First-principles data

compound  space group  system  measured  method  result
double perovskite barium yttrium tantalate  Fm3̄m  -  -  DFT (PBEsol)  formation energy from the elements -3.3 eV per atom
zinc-blende aluminum nitride(110) surface  -  9.3 Å thick film  AlN (P63mc): ionisation energy = 9.5 eV (air-exposed epitaxial film, unchanged after sputter and anneal, synchrotron ARUPS)  RPBE  ionization energy 5.6 eV
VHfO₄  -  (010) film, t_film ≈ 13 Å, surface ∥ parent {110}_tet, S replacing the outermost O  -  DFT (PBEsol)  average nearest-neighbour interatomic distance 1.980 angstrom; distance between the outermost atomic planes 13.65 angstrom; d_NN between a substituted site and the rest of the film 2.268 angstrom
hafnia(100) surface  C2/m  6.3 Å thick film  -  DFT (PBE)  ionization energy 5.6 eV
arsenic(III) sulfide  -  sheet  -  revTPSS  electron affinity (EA) 3.7 eV
boron arsenide  P3m1  sheet, 2L  -  rev-vdW-DF2  CBM effective mass 0.32 m0
SnSiO₄  C2  -  -  r2SCAN meta-GGA  average distance from Sn to its 4 nearest neighbors 1.947 angstrom
orthorhombic silicon diselenide  -  neutral Seᵢ defect, (100) biaxial strain ε = +1.5%, 36-atom cell, Se-rich limit  -  rev-vdW-DF2  formation energy 0.7 eV